Calculations on aqueous [TeCl4(H2O)2] (octahedral, singlet) with B3LYP-D4/C-PCM with 12 explicit outer waters yield a mean Te–Cl bond distance of 2.527 Å, a mean Te–O(water) bond distance of 2.437 Å, a no. of H-bonds donated to outer H₂O of 4 and a number of hydrogen bonds accepted from outer-sphere water molecules of 5. With B3LYP-D4/C-PCM with 12 explicit outer waters, we obtain for the [TeCl3(OH)(H2O)] species in an aqueous medium (square pyramidal, singlet) a mean Te–Cl bond distance of 2.542 Å, a d_avg(Te–OH) of 1.941 Å, a mean Te–O(water) bond distance of 2.278 Å, a no. of H-bonds donated to outer H₂O of 3 and a number of hydrogen bonds accepted from outer-sphere water molecules of 3.